{"formula": "Cl on the Al sublattice at the Σ7 (321)[-111] symmetric tilt GB of CsCl-ordered RuAl", "case": "one solute per 1.00 nm² of boundary area", "xc": "DFT (r2SCAN)", "remark": "not checked against measurements", "min E_seg vs. substitutional solute in bulk RuAl (E_seg < 0: segregation favored) [eV]": -1.09}
{"formula": "S substituting for Al at the metastable form of the coincidence interface of RuAl(110) with O-terminated α-quartz SiO2(0001)", "case": "substituting on the most compressed Al site, one solute atom per 1.26 nm², matched at 10:6 surface cells, rotated by 0°, SiO2 strained by 1.1% and -1%", "xc": "DFT (r2SCAN)", "remark": "not checked against measurements; an idealized interface, with no sites tried inside the SiO2; the partner has distorted; the clean interface may be only metastable; may not be fully relaxed; the host has moments that may be an artifact; the interface was relaxed in a higher electronic state", "solute segregation energy, referenced to a substitutional site in bulk RuAl (negative values favour segregation) [eV]": -0.49}
{"formula": "Cu replacing Ru at the coincidence heterointerface of RuAl(110) and the N-terminated (111) face of TiN", "case": "substituting on the most compressed Ru site, one solute atom per 1.64 nm², matched at 13:21 surface cells, rotated by 11.3°, TiN strained by 1.7% and -1.2%", "xc": "DFT (r2SCAN)", "remark": "not checked against measurements; an idealized interface, with no sites tried inside the TiN", "solute segregation energy, referenced to a substitutional site in bulk RuAl (negative values favour segregation) [eV]": 0.04}